Relaxed structures from a DFT study of an O vacancy near the interface of GeO2 on Ge(001)

They can include metastable forms and reference structures, such as a clean host or a free molecule. Learned potentials proposed many of the starting structures, and made any amorphous part.

A periodic cell (Ge248H12O125, charge -1, net moment 1 μB), relaxed in HSE06:
385
Lattice="11.3532 11.3532 0 -11.3532 11.3532 0 0.4811 -0.3806 28.5721" pbc="T T T"
H 4.337 9.291 0.049
H -7.051 9.314 0.067
O 4.982 16.204 0.143
O -6.33 16.182 0.153
O 5.942 11.684 0.534
O -5.562 11.913 0.566
O -2.784 8.233 0.807
O 3.142 14.18 0.849
O -2.753 19.624 0.807
O -8.192 14.184 0.863
H -0.2 5.431 1.021
H -0.185 16.787 1.03
Ge 2.034 7.415 1.275
Ge -1.59 9.469 1.307
Ge -4.157 12.717 1.307
Ge 7.218 12.653 1.293
Ge 2.013 18.766 1.295
Ge -1.567 20.842 1.352
Ge -1.173 4.364 1.529
Ge -7.509 9.163 1.501
Ge 3.858 9.17 1.48
Ge -9.383 13.008 1.463
Ge 1.948 13.007 1.454
Ge -7.071 15.384 1.537
Ge 4.262 15.377 1.528
Ge -1.174 15.724 1.516
Ge -3.91 18.493 1.59
Ge -3.907 7.11 1.657
Ge 0.194 8.375 2.648
Ge -2.753 11.191 2.644
Ge -8.311 11.171 2.726
Ge 3.035 11.169 2.706
Ge 8.622 11.197 2.687
Ge 0.196 19.732 2.684
Ge 0.171 2.754 2.763
Ge 2.939 5.641 2.762
Ge 5.738 8.363 2.842
Ge -5.448 14.125 2.842
Ge 0.155 14.107 2.759
Ge 5.9 14.092 2.797
Ge 2.928 16.984 2.769
Ge -5.625 8.357 2.86
Ge -2.623 5.584 3.025
Ge -2.643 16.958 2.986
Ge 1.509 9.866 4.143
Ge -1.293 12.611 4.088
Ge 10.08 12.62 4.109
Ge 1.543 4.2 4.197
Ge -9.838 9.871 4.165
Ge -4.171 9.864 4.168
Ge 7.182 9.861 4.173
Ge -6.868 12.598 4.171
Ge 4.477 12.592 4.157
Ge 1.529 15.544 4.201
Ge -4.109 4.134 4.288
Ge 4.403 6.917 4.271
Ge -1.144 7.034 4.263
Ge -4.098 15.521 4.305
Ge 4.392 18.26 4.281
Ge -1.164 18.38 4.262
Ge -8.339 14.079 5.539
Ge 3.01 14.071 5.533
Ge -2.65 2.688 5.607
Ge -8.395 8.419 5.593
Ge 2.958 8.421 5.58
Ge -2.682 8.453 5.567
Ge 0.103 11.247 5.589
Ge -2.649 14.044 5.602
Ge -2.688 19.805 5.574
Ge 0.111 22.606 5.609
Ge 0.195 5.583 5.694
Ge -5.502 11.249 5.673
Ge 5.845 11.247 5.667
Ge -5.542 16.899 5.707
Ge 0.18 16.931 5.692
Ge 5.812 16.879 5.697
Ge -1.257 4.137 7.036
Ge -4.085 7.009 7.001
Ge -6.955 9.816 7.028
Ge -1.296 9.844 7.044
Ge 4.391 9.817 7.024
Ge 10.053 9.844 7.046
Ge -9.786 12.687 6.975
Ge 1.56 12.677 6.967
Ge -1.26 15.484 7.042
Ge -4.09 18.374 7.016
Ge 1.604 7.006 7.078
Ge -4.072 12.666 7.062
Ge 7.278 12.661 7.059
Ge 4.388 15.45 7.06
Ge -6.962 15.46 7.064
Ge 1.593 18.355 7.076
Ge 0.176 2.731 8.45
Ge -2.685 5.582 8.422
Ge -5.51 8.405 8.441
Ge -8.379 11.264 8.407
Ge 2.967 11.258 8.406
Ge 0.173 14.075 8.449
Ge -2.694 16.933 8.422
Ge 3.005 5.564 8.491
Ge 0.138 8.413 8.455
Ge 5.833 8.413 8.451
Ge -2.68 11.252 8.501
Ge 8.668 11.253 8.503
Ge -5.513 14.071 8.47
Ge 5.837 14.063 8.468
Ge 3.001 16.91 8.482
Ge 0.131 19.765 8.454
Ge -4.101 4.176 9.842
Ge -9.779 9.839 9.832
Ge 1.58 9.833 9.844
Ge -1.236 1.322 9.888
Ge 1.572 4.142 9.901
Ge -6.911 6.984 9.876
Ge -1.279 6.981 9.871
Ge 4.441 6.987 9.892
Ge -4.118 9.823 9.894
Ge 7.227 9.832 9.9
Ge -6.967 12.659 9.853
Ge -1.238 12.672 9.895
Ge 4.382 12.651 9.854
Ge -4.106 15.537 9.853
Ge 1.571 15.489 9.893
Ge -1.29 18.335 9.867
Ge 0.186 -0.123 11.286
Ge 3.012 2.725 11.319
Ge -2.661 2.79 11.257
Ge 0.147 5.575 11.3
Ge 5.835 5.556 11.32
Ge -8.344 8.438 11.254
Ge -2.691 8.396 11.309
Ge 3.012 8.435 11.28
Ge 8.649 8.398 11.305
Ge -5.579 11.241 11.281
Ge 0.187 11.227 11.29
Ge 5.763 11.238 11.296
Ge -2.668 14.144 11.259
Ge 3.004 14.069 11.316
Ge 0.133 16.917 11.28
Ge 5.838 16.904 11.3
Ge -4.166 12.747 12.585
Ge 7.193 12.746 12.581
Ge 1.583 18.359 12.626
Ge 1.62 1.258 12.725
Ge -1.254 4.165 12.747
Ge -4.122 6.97 12.726
Ge 1.604 6.998 12.672
Ge 7.221 6.991 12.739
Ge -1.222 9.805 12.698
Ge 10.119 9.81 12.686
Ge 1.611 12.611 12.732
Ge -1.262 15.521 12.746
Ge 4.413 15.507 12.738
Ge 4.41 4.155 12.761
Ge -6.981 9.841 12.756
Ge 4.376 9.832 12.791
Ge -2.728 11.326 13.892
Ge 8.611 11.314 13.901
Ge 0.217 2.695 14.094
Ge -5.582 8.374 14.137
Ge 0.239 8.387 14.142
Ge 0.198 14.044 14.098
Ge 5.838 14.073 14.145
Ge 2.953 16.963 14.089
Ge 0.227 19.736 14.111
Ge -2.682 5.602 14.165
Ge 2.99 5.615 14.153
Ge 5.771 8.367 14.193
Ge -5.516 14.075 14.16
Ge -2.693 16.964 14.155
Ge -8.365 11.237 14.277
Ge 2.973 11.237 14.286
Ge -4.056 9.869 15.302
Ge 7.291 9.884 15.35
Ge -1.321 12.625 15.395
Ge 10.051 12.614 15.364
Ge 1.616 4.12 15.524
Ge 1.6 15.493 15.497
Ge -1.195 18.345 15.54
Ge -4.109 4.167 15.559
Ge -1.186 6.977 15.56
Ge 4.499 12.626 15.644
Ge -4.161 15.586 15.553
Ge 4.259 18.396 15.609
Ge 4.34 6.989 15.714
Ge 1.553 9.776 15.747
Ge -6.858 12.623 15.666
Ge 1.54 21.125 15.702
Ge -2.199 8.962 16.561
Ge 9.16 8.962 16.597
Ge -0.472 10.788 16.727
Ge 10.902 10.799 16.719
Ge -2.48 14.292 16.746
Ge -2.43 2.88 16.787
Ge -0.027 5.272 16.898
Ge -5.336 11.134 16.894
Ge 5.982 11.151 16.929
Ge 3.318 14.402 16.904
Ge -0.039 16.645 16.881
Ge 5.629 16.828 16.863
Ge 3.324 3.041 16.967
Ge 5.734 5.498 17.156
O -1.309 4.128 17.289
Ge 2.971 8.405 17.3
O -1.295 15.474 17.269
Ge 2.933 19.759 17.277
O 4.53 4.21 17.479
O 4.498 15.604 17.476
H -4.441 11.979 17.8
H 6.883 12.029 17.798
H 0.551 5.626 18.25
O -4.991 6.438 18.166
O 8.418 8.686 18.188
O -2.946 8.824 18.171
H 0.532 17.004 18.232
O 10.992 11.592 18.316
O 8.462 13.508 18.338
O -3.023 13.63 18.304
Ge -6.666 9.74 18.386
O -0.542 11.493 18.367
O 2.54 13.828 18.383
O 2.588 2.573 18.507
Ge 4.69 9.751 18.462
O 2.088 18.756 18.547
O 2.076 7.426 18.564
O -0.69 7.495 19.329
O -7.369 11.104 19.271
O 3.908 11.089 19.32
O -0.67 18.879 19.396
O -5.849 8.745 19.61
O 5.586 8.823 19.645
O 6.878 15.343 19.608
O 1.176 21.057 19.618
Ge -4.999 7.229 19.725
Ge -2.162 8.401 19.663
O 1.096 9.702 19.709
Ge -2.138 19.812 19.729
Ge 6.423 7.211 19.771
Ge 0.947 7.97 19.794
Ge -3.067 14.445 19.834
Ge 8.328 14.369 19.843
O -4.505 15.459 19.77
Ge 0.981 19.335 19.79
Ge -0.267 10.772 19.921
Ge 11.215 10.828 19.858
Ge 2.667 14.324 20.049
O -1.545 3.874 20.144
O -1.595 15.309 20.119
Ge 2.788 3.087 20.16
O 3.95 15.482 20.215
O 4.021 4.313 20.376
O -3.403 7.47 20.43
O 9.78 9.979 20.394
O -1.641 9.843 20.508
O 1.214 15.163 20.478
O 7.985 7.664 20.622
O 1.297 3.827 20.656
Ge 5.575 15.782 20.707
O -5.718 6.156 20.914
Ge -7.274 11.6 20.925
O 0.397 0.671 20.973
Ge 3.972 11.599 20.972
O 0.189 12.038 20.987
Ge -5.717 15.83 21.002
O -8.218 13.038 21.132
O 2.891 12.957 21.09
O -3.239 13.279 21.118
O 8.059 13.288 21.179
O -5.612 11.935 21.347
O 5.606 12.097 21.337
Ge -0.316 15.242 21.293
Ge -0.295 3.84 21.356
O 5.916 6.146 21.474
O 1.205 7.505 21.454
O 1.273 18.94 21.464
O -7.812 10.275 21.913
O 3.486 10.331 22.035
Ge -4.661 13.169 22.117
Ge 6.584 13.296 22.117
O -0.418 16.766 22.076
O -0.486 5.346 22.169
O 5.914 14.911 22.177
O -5.426 14.723 22.305
O 5.582 8.437 22.429
Ge 0.069 1.027 22.647
O -0.602 2.629 22.562
O -5.676 8.403 22.592
O -0.597 14.09 22.56
Ge -0.083 12.434 22.659
Ge 0.388 6.7 22.785
Ge 0.424 18.1 22.758
Ge -6.916 9.509 23.188
Ge 4.44 9.478 23.23
O 10.332 11.191 23.248
Ge 6.046 6.954 23.315
O -1.267 11.339 23.263
O -3.646 17.641 23.523
O -0.963 7.533 23.575
O -0.932 18.896 23.558
O 1.478 1.032 23.669
O 3.451 3.026 23.716
O -3.679 6.401 23.724
O 1.296 12.344 23.722
O -4.192 12.752 23.724
O 3.429 14.203 23.654
O 4.537 6.036 23.786
Ge -5.258 7.165 23.779
O 6.949 12.921 23.758
O 1.638 6.292 23.924
O 1.694 17.653 23.876
H 3.924 14.928 24.045
O 4.647 17.503 23.97
H 3.867 3.817 24.074
O -8.108 8.645 24.121
O 3.218 8.606 24.121
O -6.262 10.812 24.147
O 5.091 10.75 24.242
Ge 3.187 6.91 24.508
O 7.988 10.407 24.48
Ge -2.184 18.007 24.458
Ge 2.162 2.321 24.627
Ge -2.141 6.716 24.602
Ge 6.612 11.462 24.636
Ge 2.11 13.604 24.611
Ge 3.17 18.31 24.553
O -3.369 10.286 24.685
Ge -4.719 11.394 24.662
O 5.973 7.965 24.849
Ge 9.591 11.056 24.831
O 0.93 3.52 24.882
Ge -1.774 11.026 24.909
O 1.017 14.92 24.908
O -1.315 16.579 25.018
O -1.335 5.263 25.146
O -5.334 8.218 25.183
O -0.79 9.75 25.548
H 9.573 12.375 25.578
O 10.358 9.772 25.708
H -1.798 12.269 25.774
Ge -0.144 15.682 25.942
O -2.729 18.882 25.879
Ge -0.133 4.314 25.988
O -2.636 7.631 26.021
O 2.786 12.89 26.049
O -8.523 12.961 26.073
O 3.1 6.649 26.245
Ge 6.943 7.862 26.256
O -4.905 11.994 26.291
O 6.507 11.992 26.299
O 3.061 18.058 26.28
O -9.728 10.335 26.415
Ge -4.271 8.004 26.532
O 1.745 10.18 26.527
O -0.992 3.019 26.804
O -0.987 14.38 26.77
Ge 0.221 9.43 26.903
Ge 0.178 20.863 26.934
O 0.506 7.723 26.96
O 0.511 19.164 26.967
Ge 2.662 11.529 27.105
Ge -8.697 11.561 27.075
O 0.862 5.093 27.203
O 6.304 6.516 27.164
O 6.72 9.307 27.224
O 0.78 16.513 27.184
O -4.953 6.59 27.279
Ge 1.777 6.593 27.405
O -7.171 10.782 27.433
Ge 1.721 17.986 27.428
O -4.49 9.431 27.511
O 4.212 10.865 27.527
Ge 5.955 10.857 27.49
Ge -5.432 10.925 27.551
O -3.271 4.312 27.694
O -3.244 15.698 27.654
Ge -2.008 3.212 28.223
Ge -1.998 14.586 28.194
Ge -4.421 5.404 28.447
O -0.539 9.898 28.41
Ge -4.427 16.782 28.369
O -9.55 12.013 28.526
O 1.765 12.02 28.52
O -2.74 13.021 28.544
O 8.626 12.989 28.544
O -0.454 21.308 28.505

A periodic cell (Ge248H12O125, charge -2), relaxed in HSE06:
385
Lattice="11.3532 11.3532 0 -11.3532 11.3532 0 0.4811 -0.3806 28.5721" pbc="T T T"
H -7.055 9.325 0.071
H 4.323 9.265 0.054
O -6.33 16.199 0.146
O 4.975 16.204 0.145
O 5.968 11.67 0.49
O -5.551 11.928 0.541
O -2.797 8.24 0.819
O 3.134 14.182 0.847
O -2.745 19.628 0.803
O -8.189 14.196 0.857
H -0.211 5.439 1.016
H -0.193 16.796 1.049
Ge 2.023 7.413 1.309
Ge -1.608 9.477 1.325
Ge 7.22 12.643 1.277
Ge -4.154 12.717 1.311
Ge 2.028 18.773 1.309
Ge -9.381 13.018 1.448
Ge 1.942 13.005 1.449
Ge -1.553 20.837 1.355
Ge -1.178 4.372 1.536
Ge -7.507 9.174 1.507
Ge 3.849 9.165 1.487
Ge -7.066 15.396 1.53
Ge 4.258 15.374 1.529
Ge -1.179 15.732 1.534
Ge -3.915 18.497 1.564
Ge -3.915 7.112 1.665
Ge 0.182 8.383 2.661
Ge -8.317 11.181 2.724
Ge -2.765 11.194 2.663
Ge 3.028 11.169 2.705
Ge 8.625 11.195 2.68
Ge 0.199 19.727 2.692
Ge 0.172 2.758 2.758
Ge 2.941 5.639 2.773
Ge 5.737 8.36 2.836
Ge -5.45 14.13 2.837
Ge 0.152 14.107 2.76
Ge 5.898 14.081 2.786
Ge 2.93 16.983 2.775
Ge -5.63 8.361 2.868
Ge -2.628 5.589 3.031
Ge -2.661 16.967 2.984
Ge 1.502 9.872 4.148
Ge -1.298 12.616 4.095
Ge 10.078 12.624 4.103
Ge 1.541 4.199 4.201
Ge -9.84 9.877 4.165
Ge -4.18 9.867 4.181
Ge 7.181 9.859 4.167
Ge -6.875 12.607 4.168
Ge 4.472 12.591 4.154
Ge 1.526 15.544 4.202
Ge -4.116 4.13 4.281
Ge 4.404 6.92 4.275
Ge -1.154 7.04 4.272
Ge -4.106 15.526 4.306
Ge 4.389 18.263 4.286
Ge -1.173 18.381 4.262
Ge -8.343 14.083 5.544
Ge 3.007 14.071 5.533
Ge -2.653 2.69 5.602
Ge -8.4 8.424 5.594
Ge 2.954 8.425 5.58
Ge -2.689 8.457 5.577
Ge 0.097 11.252 5.595
Ge -2.656 14.05 5.604
Ge -2.693 19.808 5.575
Ge 0.106 22.611 5.607
Ge 0.191 5.587 5.694
Ge 5.841 11.246 5.661
Ge -5.513 11.258 5.674
Ge -5.547 16.901 5.713
Ge 0.171 16.931 5.69
Ge 5.81 16.878 5.694
Ge -1.263 4.141 7.033
Ge -4.091 7.009 7.003
Ge -6.963 9.824 7.028
Ge -1.3 9.848 7.05
Ge 4.387 9.82 7.024
Ge 10.048 9.85 7.045
Ge -9.792 12.691 6.977
Ge 1.555 12.681 6.97
Ge -1.269 15.488 7.045
Ge -4.095 18.378 7.019
Ge 1.6 7.01 7.08
Ge -4.08 12.673 7.064
Ge 7.273 12.663 7.053
Ge -6.969 15.464 7.071
Ge 4.384 15.453 7.057
Ge 1.584 18.359 7.071
Ge 0.168 2.737 8.449
Ge -2.689 5.585 8.422
Ge -5.516 8.411 8.437
Ge -8.386 11.269 8.409
Ge 2.962 11.26 8.408
Ge 0.165 14.078 8.448
Ge -2.702 16.936 8.427
Ge 2.998 5.569 8.496
Ge 0.135 8.418 8.46
Ge 5.825 8.416 8.453
Ge -2.688 11.258 8.502
Ge 8.66 11.257 8.5
Ge -5.519 14.077 8.476
Ge 5.832 14.066 8.465
Ge 2.993 16.914 8.474
Ge 0.123 19.768 8.451
Ge -4.107 4.18 9.839
Ge -9.787 9.844 9.829
Ge -1.245 1.328 9.884
Ge 1.564 4.146 9.903
Ge -6.923 6.994 9.865
Ge -1.282 6.982 9.873
Ge 4.434 6.991 9.898
Ge -4.122 9.824 9.895
Ge 1.578 9.837 9.851
Ge 7.218 9.839 9.897
Ge -6.974 12.663 9.857
Ge -1.25 12.68 9.896
Ge 4.376 12.656 9.851
Ge -4.117 15.545 9.862
Ge 1.563 15.495 9.886
Ge -1.3 18.341 9.866
Ge 0.178 -0.117 11.28
Ge 3.006 2.733 11.321
Ge -2.67 2.794 11.257
Ge -5.523 5.567 11.285
Ge 0.147 5.584 11.305
Ge 5.823 5.561 11.332
Ge -8.357 8.44 11.252
Ge -2.691 8.401 11.312
Ge 3.009 8.44 11.291
Ge 8.634 8.401 11.301
Ge -5.583 11.242 11.279
Ge 0.178 11.236 11.287
Ge 5.752 11.242 11.295
Ge -2.678 14.149 11.266
Ge 2.993 14.075 11.308
Ge 0.121 16.918 11.274
Ge -4.18 12.748 12.588
Ge 7.18 12.752 12.579
Ge 1.564 18.363 12.621
Ge 1.613 1.26 12.719
Ge -1.257 4.169 12.743
Ge -4.13 6.975 12.724
Ge 1.612 6.993 12.685
Ge 7.208 7.006 12.744
Ge -6.988 9.839 12.75
Ge -1.218 9.807 12.703
Ge 10.107 9.817 12.673
Ge 1.595 12.625 12.729
Ge -1.274 15.535 12.75
Ge 4.398 15.53 12.713
Ge 4.396 4.157 12.774
Ge 4.376 9.838 12.802
Ge -2.729 11.328 13.887
Ge 8.602 11.318 13.895
Ge 0.217 2.703 14.091
Ge -5.593 8.375 14.138
Ge 0.261 8.403 14.147
Ge 0.181 14.053 14.1
Ge 5.82 14.109 14.117
Ge 2.933 16.965 14.08
Ge 0.196 19.733 14.101
Ge -2.684 5.608 14.161
Ge 3.006 5.637 14.186
Ge 5.748 8.361 14.215
Ge -5.516 14.081 14.164
Ge -2.728 16.954 14.155
Ge -8.376 11.229 14.268
Ge 2.952 11.247 14.277
Ge -4.056 9.867 15.297
Ge 7.276 9.898 15.343
Ge -1.341 12.638 15.398
Ge 10.047 12.62 15.351
Ge 1.623 4.113 15.528
Ge -4.116 4.171 15.549
Ge -1.177 6.987 15.543
Ge 1.568 15.519 15.505
Ge -1.245 18.366 15.533
Ge 4.453 12.692 15.597
Ge -4.257 15.657 15.565
Ge 4.234 18.394 15.603
Ge -6.876 12.617 15.655
Ge 1.517 21.118 15.68
Ge 4.442 6.899 15.772
Ge 1.585 9.772 15.779
Ge -2.189 8.968 16.548
Ge 9.127 8.979 16.632
Ge -0.462 10.797 16.715
Ge 10.897 10.807 16.713
Ge -2.544 14.328 16.686
Ge -2.424 2.892 16.778
Ge 5.974 11.264 16.838
Ge 5.619 16.83 16.848
Ge -0.024 5.282 16.881
Ge -5.365 11.115 16.879
Ge 3.279 14.436 16.924
Ge -0.092 16.668 16.875
Ge 3.309 3.013 16.989
O -1.328 15.472 17.236
O -1.33 4.164 17.28
Ge 3.063 8.396 17.317
Ge 2.873 19.733 17.273
Ge 5.781 5.468 17.418
O 4.525 4.15 17.484
O 4.489 15.616 17.484
H 6.886 12.154 17.683
H -4.488 11.944 17.818
O -4.97 6.427 18.142
H 0.553 5.662 18.228
O 8.383 8.667 18.205
O -2.929 8.809 18.16
O -3.048 13.632 18.247
H 0.451 17.015 18.243
Ge -6.695 9.693 18.35
O 11.1 11.637 18.28
O 8.505 13.511 18.335
Ge 4.689 9.963 18.42
O -0.543 11.482 18.364
O 2.469 13.906 18.404
O 2.58 2.546 18.539
O 1.99 18.748 18.532
O 2.127 7.471 18.605
O -7.423 11.039 19.242
O 3.787 11.279 19.209
O -0.66 7.509 19.346
O -0.765 18.917 19.504
O -5.861 8.718 19.581
O 6.93 15.352 19.611
Ge -4.988 7.217 19.701
Ge -2.148 8.398 19.656
O 5.749 9.438 19.7
O 1.161 21.04 19.65
Ge 0.976 7.99 19.819
Ge 9.131 8.552 19.784
O 1.1 9.725 19.78
Ge 11.243 10.868 19.829
Ge -3.039 14.38 19.808
Ge 8.376 14.37 19.841
O -4.466 15.399 19.849
Ge 0.912 19.326 19.81
Ge -0.281 10.781 19.926
O -1.484 3.855 20.147
Ge 2.662 14.319 20.088
O -1.547 15.21 20.114
Ge 2.849 3.044 20.189
Ge 6.128 7.698 20.219
O 3.994 15.425 20.221
O 9.752 10.112 20.317
O 4.079 4.269 20.418
O -3.394 7.461 20.414
O -1.656 9.847 20.505
O 1.254 15.19 20.605
O 1.365 3.77 20.742
Ge 5.611 15.771 20.702
O 7.897 7.938 20.787
O -5.713 6.146 20.888
Ge -7.244 11.505 20.895
Ge 3.979 11.619 20.898
O 0.463 0.692 20.953
O 0.145 12.068 20.983
O -3.18 13.118 21.011
O 2.866 12.944 21.129
O -8.095 12.992 21.14
Ge -5.671 15.654 21.114
O 8.092 13.286 21.171
O -5.539 11.654 21.276
O 5.596 12.169 21.259
Ge -0.319 15.214 21.338
Ge -0.25 3.81 21.379
O 1.225 7.49 21.476
O 1.266 18.883 21.464
O 6.064 5.781 21.871
O -7.835 10.217 21.908
O 3.593 10.231 21.865
Ge -4.583 12.908 22.014
Ge 6.607 13.299 22.09
O -0.471 16.74 22.118
O -0.444 5.313 22.201
O -5.487 14.357 22.249
O 5.972 14.928 22.185
O 5.566 8.176 22.325
Ge 0.136 1.016 22.633
O -0.598 2.592 22.571
O -5.671 8.356 22.588
O -0.609 14.071 22.621
Ge -0.094 12.412 22.671
Ge 0.401 6.691 22.803
Ge 0.427 18.058 22.771
Ge 4.513 9.379 23.084
Ge -6.922 9.458 23.172
O 10.45 11.138 23.245
O -1.243 11.274 23.269
Ge 6.082 6.729 23.408
O 1.559 1.058 23.635
O -0.969 7.517 23.572
O -4.054 12.524 23.615
O -0.882 18.874 23.625
O 3.459 3.136 23.743
O -3.669 6.373 23.735
O 1.302 12.307 23.712
O 6.979 12.882 23.719
O 3.476 14.142 23.668
O -3.575 17.519 23.731
Ge -5.251 7.13 23.783
O 1.719 17.587 23.862
O 4.519 5.968 24.01
O 1.624 6.323 23.988
O 3.281 8.593 24.036
O 5.198 10.661 24.049
H 3.937 14.897 24.045
O 4.663 17.459 23.975
H 3.804 3.968 24.092
O -8.107 8.595 24.115
O -6.248 10.752 24.134
O 8.066 10.381 24.443
Ge 3.18 18.261 24.548
Ge 2.197 2.352 24.616
Ge -2.135 6.703 24.611
Ge 3.176 6.938 24.571
Ge -4.681 11.278 24.636
Ge 6.665 11.401 24.563
Ge 2.143 13.544 24.606
Ge -2.105 17.982 24.56
O -3.335 10.162 24.733
O 6.066 7.97 24.768
Ge 9.66 11.041 24.806
O 0.909 3.491 24.88
Ge -1.761 10.962 24.91
O 1.089 14.875 24.962
O -1.211 16.577 25.12
O -1.323 5.26 25.169
O -5.331 8.19 25.183
H 9.623 12.378 25.523
O -0.731 9.723 25.552
O 10.388 9.774 25.735
H -1.814 12.209 25.769
Ge -0.118 4.308 25.998
O -2.629 7.609 26.035
O 2.816 12.78 26.017
Ge -0.059 15.64 26.006
O -2.664 18.899 25.956
O -8.493 12.967 26.055
Ge 6.982 7.841 26.22
O 6.484 11.922 26.222
O -4.87 11.952 26.239
O 3.055 6.821 26.319
O 3.089 18.03 26.28
O -9.692 10.324 26.415
Ge -4.265 7.994 26.531
O 1.771 10.069 26.618
O -0.981 3.023 26.823
O -0.931 14.348 26.818
Ge 0.219 20.845 26.941
Ge 0.199 9.402 26.959
O 0.551 19.143 26.962
O 6.321 6.471 27.082
O 0.406 7.688 27.106
Ge 2.668 11.463 27.119
Ge -8.675 11.571 27.059
O 0.916 5.07 27.192
O 6.705 9.26 27.209
O 0.865 16.475 27.246
O -4.954 6.587 27.287
O -7.15 10.796 27.424
Ge 1.768 17.976 27.447
Ge 1.745 6.606 27.466
O -4.493 9.417 27.515
O 4.228 10.829 27.539
Ge 5.967 10.822 27.457
Ge -5.411 10.926 27.53
O -3.278 4.307 27.701
O -3.236 15.67 27.652
Ge -2.008 3.215 28.231
Ge -1.981 14.577 28.21
Ge -4.419 16.779 28.331
O -0.589 9.935 28.43
Ge -4.425 5.402 28.454
O -9.537 12.03 28.504
O 1.769 12.011 28.512
O 8.633 12.987 28.535
O -0.402 21.287 28.517
O -2.717 13.01 28.558
